Simulation summary

formula; space group; system; theory; remark; result
RuCoNi2Si8; R-3m; under 3 GPa pressure; HISS; -; theoretical band gap 0.0 eV
PbCd3S4; Pm; -; r2SCAN meta-GGA; -; formation energy -0.7 eV/atom
BaSrP2F10; Imm2; at the lattice parameters of BaSrB2F10; DFT (PBEsol); -; electron effective mass 1.51 m_e
CdHgSe2; Fd-3m; -; r2SCAN+SOC; doubtful: it includes the strain energy of another functional's geometry; energy relative to the P4/mmm order 19.69 meV/atom
RbAgSiBr6; P312; -; rMS-RPBEl; -; theoretical band gap 2.1 eV
Co3Ni4; R3; sheared by +4.5% between the [1-100] and [0001] axes; WC; -; magnetic moment 1.1 μB/atom
RuNi2Al3; P-3m1; -; LDA (VWN); -; density of states within about 0.2 eV of the Fermi level 0.510 states/eV per atom
MnNi2Pd2Cu3; P4mm; -; DFT (PBEsol); -; "density of states within about 0.2 eV of the Fermi level 0.913 states/eV per atom; spin polarisation near the Fermi level 13.96 %; largest spin moment on one atom 3.312 μB"
SrMnTeO6; P312; -; SevenNet-l3i5 (machine-learned potential); -; volume 14 Å³/atom
AgInAl2O4; P-6m2; -; MACE-MPA-0 (machine-learned potential); -; "shear modulus (Hill average) 71.84 GPa; Young's modulus (Hill average) 184.9 GPa; elastic constant C11 268.9 GPa; elastic constant C12 95.63 GPa; elastic constant C13 42.09 GPa; elastic constant C33 411.7 GPa"
InAl3N2As2; R3m; -; r2SCAN meta-GGA; -; density of states within about 0.2 eV of the Fermi level 0.080 states/eV per atom
CaCo2Ga2; I4/mmm; -; HISS+SOC; doubtful: it relaxed to a cell whose proportions differ from the given one's by over 8%; density of states within about 0.2 eV of the Fermi level 0.064 states/eV per atom